{"compound": "ThBiBaCsO6", "space_group": "F-43m, cubic", "method": "r2SCAN", "volume [Å³ per atom]": 17}